Calculated properties

1. (01-12)-oriented L11 PtCu surface [R-3m], PtCu termination above PtCu: DFT-r2SCAN work function 5.31 eV
2. (100)-oriented V2P surface [Pnma], V termination above V: DFT-r2SCAN work function 4.18 eV
3. (0001)-oriented CaZnSn surface [P63mc], Ca termination above Sn: DFT-r2SCAN work function 2.49 eV
4. (11-1)-oriented Fe6Ga5 surface [C2/m], a half-occupied layer of Ga termination above Fe, Ga, Fe, Ga, Fe, 2 Ga and Fe: DFT-r2SCAN work function 4.15 eV
5. (10-10)-oriented MAX-phase Nb2GaC surface, a half-occupied layer of C termination above Nb2Ga: DFT-r2SCAN work function 4.49 eV
6. (001)-oriented Mg2MnRh5B2 surface [P4/mbm], 5 Rh termination above Mg2MnB2: DFT-r2SCAN work function 4.18 eV
7. Nb6Zn7 [R-3m], (10-11) surface, ending in half a plane of Nb over Nb and Zn: DFT-r2SCAN work function 3.93 eV
8. (111)-oriented Ba2PtZn3 surface [Fmmm], 2 Zn termination above 2 Ba: DFT-r2SCAN work function 2.67 eV
9. (001)-oriented La2MgRhO6 surface [P21/c], La2O2 termination above 2 O: DFT-r2SCAN work function 2.91 eV
10. Hg4ZnTe5 [R3m], (01-12) surface, ending in half a plane of Hg over Te and Zn: r²SCAN+rVV10 work function 4.21 eV
11. (100)-oriented NiGaGe surface [F-43m], Ni termination above GaGe: DFT-r2SCAN work function 4.11 eV
12. CaIr2P2 [P3221], (0001) surface, ending in Ir over P: DFT-r2SCAN work function 4.46 eV
13. (101)-oriented EuPdGa3 surface [Cmcm], Ga termination above EuPdGa: DFT-r2SCAN work function 3.96 eV
14. (100)-oriented Ti3Pd5 surface [P4/mmm], a half-occupied layer of Ti2Pd2 termination above TiPd3: DFT-r2SCAN work function 3.86 eV
15. Zr2V3Ru [P63/mmc], (10-11) surface, ending in ZrV over Ru: DFT-r2SCAN work function 3.76 eV
16. (110)-oriented MnNi4 surface [I4/m], a half-occupied layer of Mn termination above Ni: DFT-r2SCAN work function 3.97 eV
17. BiPdTe [P213], (111) surface, ending in half a plane of Te over 3 Bi: r²SCAN+rVV10 work function 4.53 eV
18. (100)-oriented Pt5SnP surface [P4/mmm], Pt3P termination above Pt2Sn: DFT-r2SCAN work function 5.29 eV
19. Heusler Co2TiAl [Fm-3m], (110) surface, ending in Co2TiAl over Co2TiAl: DFT-r2SCAN work function 4.51 eV
20. (100)-oriented La3GaO surface [Pm-3m], La2O termination above LaGa: r²SCAN+rVV10 work function 2.77 eV
21. (101)-oriented Sr2MgPt4Sn3 surface [P-4m2], a half-occupied layer of Sr termination above PtSn: DFT-r2SCAN work function 3.07 eV
22. Ta2NiS5 [Cmcm], (021) surface, ending in S over S, Ta, Ni and S: r²SCAN+rVV10 work function 5.49 eV
23. (110)-oriented BiFeO4 surface [I41md], 2 O termination above BiFe: DFT-r2SCAN work function 6.56 eV
24. (001)-oriented Ba2MnZn2As2O2 surface [I4/mmm], a half-occupied layer of Ba termination above MnO2: DFT-r2SCAN work function 2.00 eV